{"compound": "MoSi2 (molybdenum disilicide)", "space_group": "#139", "system": "(001) cleavage with Re replacing Mo atoms at the fracture plane, C11b structure, 2.44 Re per nm² or 1 per 4 primitive cells of the plane, neutral cell, cut between atomic planes 1.33 Å apart, with Si outermost on both sides", "method": "r2SCAN", "decohesion stress at 0.25 Å opening without atomic relaxation [GPa]": 28.0, "decohesion stress at 0.45 Å opening without atomic relaxation [GPa]": 35.3, "decohesion stress at 0.57 Å opening without atomic relaxation [GPa]": 36.1, "decohesion stress at 0.65 Å opening without atomic relaxation [GPa]": 35.8, "decohesion stress at 0.9 Å opening without atomic relaxation [GPa]": 31.8, "decohesion stress at 1.4 Å opening without atomic relaxation [GPa]": 17.4}
{"compound": "CdSe (cadmium selenide)", "space_group": "#186", "system": "cleavage fracture on (10-10) planes, wurtzite structure, cut between atomic planes 2.50 Å apart, with Cd and Se outermost on both sides", "method": "r2SCAN", "decohesion stress at 1.05 Å opening without atomic relaxation [GPa]": 5.91, "decohesion stress at 1.4 Å opening without atomic relaxation [GPa]": 3.99, "decohesion stress at 1.9 Å opening without atomic relaxation [GPa]": 2.09, "decohesion stress at 2.6 Å opening without atomic relaxation [GPa]": 0.80, "decohesion stress at 3.6 Å opening without atomic relaxation [GPa]": 0.23}
{"compound": "TaN (tantalum nitride)", "space_group": "#187", "system": "(10-10) cleavage through a layer of interstitial B, WC-type structure, 2.95 B per nm² or 1 per 4 primitive cells of the plane, neutral cell, cut between atomic planes 1.70 Å apart, with N outermost on one side and Ta on the other", "method": "r2SCAN", "remark": "r2SCAN probably overstates the clean faces' magnetism", "decohesion stress at 0.25 Å opening without atomic relaxation [GPa]": 52.5, "decohesion stress at 0.45 Å opening without atomic relaxation [GPa]": 59.1, "decohesion stress at 0.65 Å opening without atomic relaxation [GPa]": 53.0, "decohesion stress at 0.9 Å opening without atomic relaxation [GPa]": 36.4, "decohesion stress at 1.4 Å opening without atomic relaxation [GPa]": 11.4, "decohesion stress at 2.2 Å opening without atomic relaxation [GPa]": 2.06}
{"compound": "CoAl (cobalt aluminide)", "space_group": "#221", "system": "cleavage fracture on (110) planes, cut between atomic planes 1.99 Å apart, with Co and Al outermost on both sides", "method": "r2SCAN", "remark": "alternating moments, which are left out, would lower it", "decohesion stress at 1.05 Å opening without atomic relaxation [GPa]": 26.2, "decohesion stress at 1.4 Å opening without atomic relaxation [GPa]": 17.1, "decohesion stress at 1.9 Å opening without atomic relaxation [GPa]": 8.79, "decohesion stress at 2.6 Å opening without atomic relaxation [GPa]": 2.85, "decohesion stress at 3.6 Å opening without atomic relaxation [GPa]": 0.71}
{"compound": "Pt3Ti", "space_group": "Pm-3m", "system": "cleavage on the (111) plane, L12 structure, cut between atomic planes 2.26 Å apart, with Pt and Ti outermost on both sides", "method": "r2SCAN", "decohesion stress at 0.15 Å opening without atomic relaxation [GPa]": 18.2, "decohesion stress at 0.3 Å opening without atomic relaxation [GPa]": 27.2, "decohesion stress at 0.45 Å opening without atomic relaxation [GPa]": 30.4, "decohesion stress at 0.5 Å opening without atomic relaxation [GPa]": 30.6, "decohesion stress at 0.6 Å opening without atomic relaxation [GPa]": 30.1, "decohesion stress at 0.8 Å opening without atomic relaxation [GPa]": 27.0}
{"compound": "Ru", "space_group": "P63/mmc", "system": "cleavage through a sheet of Al on Ru sites in the (0001) plane, 15.79 Al per nm² or 1 per primitive cell of the plane, neutral cell, cut between atomic planes 2.13 Å apart", "method": "r2SCAN", "decohesion stress at 0.25 Å opening without atomic relaxation [GPa]": 29.4, "decohesion stress at 0.45 Å opening without atomic relaxation [GPa]": 37.6, "decohesion stress at 0.56 Å opening without atomic relaxation [GPa]": 38.5, "decohesion stress at 0.65 Å opening without atomic relaxation [GPa]": 37.9, "decohesion stress at 0.9 Å opening without atomic relaxation [GPa]": 32.7, "decohesion stress at 1.4 Å opening without atomic relaxation [GPa]": 18.1}
{"compound": "IrAl3", "space_group": "P63/mmc", "system": "cleavage on the (10-10) plane, Na3As-type structure, a cut that shares one atomic plane's atoms between the two sides, with Al outermost on both sides", "method": "r2SCAN", "remark": "this cut was chosen for its relaxed work, and a flat one may break fewer bonds", "decohesion stress at 1.4 Å opening without atomic relaxation [GPa]": 6.56, "decohesion stress at 1.9 Å opening without atomic relaxation [GPa]": 3.20, "decohesion stress at 2.6 Å opening without atomic relaxation [GPa]": 1.73, "decohesion stress at 3.6 Å opening without atomic relaxation [GPa]": 0.78}
{"compound": "AuCu3", "space_group": "#221", "system": "cleavage fracture on (111) planes, L12 structure, cut between atomic planes 2.16 Å apart, with Cu and Au outermost on both sides", "method": "r2SCAN", "decohesion stress at 1.05 Å opening without atomic relaxation [GPa]": 12.9, "decohesion stress at 1.4 Å opening without atomic relaxation [GPa]": 9.58, "decohesion stress at 1.9 Å opening without atomic relaxation [GPa]": 5.10, "decohesion stress at 2.6 Å opening without atomic relaxation [GPa]": 2.18, "decohesion stress at 3.6 Å opening without atomic relaxation [GPa]": 0.51}
{"compound": "Ir", "space_group": "Fm-3m", "system": "cleavage through a sheet of interstitial H in the (111) plane, 7.82 H per nm² or 1 per 2 primitive cells of the plane, neutral cell, cut between atomic planes 2.22 Å apart", "method": "r2SCAN", "decohesion stress at 0.25 Å opening without atomic relaxation [GPa]": 27.8, "decohesion stress at 0.39 Å opening without atomic relaxation [GPa]": 30.4, "decohesion stress at 0.45 Å opening without atomic relaxation [GPa]": 30.0, "decohesion stress at 0.65 Å opening without atomic relaxation [GPa]": 25.8, "decohesion stress at 0.9 Å opening without atomic relaxation [GPa]": 18.8, "decohesion stress at 1.4 Å opening without atomic relaxation [GPa]": 8.57}
{"compound": "ZrAl3 (zirconium trialuminide)", "space_group": "#139", "system": "cleavage fracture on (100) planes, D023 structure, cut between atomic planes 2.00 Å apart, with Zr and Al outermost on both sides", "method": "r2SCAN", "decohesion stress at 0.15 Å opening without atomic relaxation [GPa]": 11.6, "decohesion stress at 0.3 Å opening without atomic relaxation [GPa]": 19.2, "decohesion stress at 0.45 Å opening without atomic relaxation [GPa]": 23.7, "decohesion stress at 0.6 Å opening without atomic relaxation [GPa]": 25.6, "decohesion stress at 0.67 Å opening without atomic relaxation [GPa]": 25.7, "decohesion stress at 0.8 Å opening without atomic relaxation [GPa]": 25.2}
{"compound": "Co (cobalt)", "space_group": "#194", "system": "(0001) cleavage through a layer of interstitial O, 4.78 O per nm² or 1 per 4 primitive cells of the plane, neutral cell, cut between atomic planes 1.98 Å apart", "method": "PBEsol", "decohesion stress at 0.25 Å opening without atomic relaxation [GPa]": 22.3, "decohesion stress at 0.45 Å opening without atomic relaxation [GPa]": 26.7, "decohesion stress at 0.65 Å opening without atomic relaxation [GPa]": 24.9, "decohesion stress at 0.9 Å opening without atomic relaxation [GPa]": 19.9, "decohesion stress at 1.4 Å opening without atomic relaxation [GPa]": 10.2, "decohesion stress at 2.2 Å opening without atomic relaxation [GPa]": 2.83}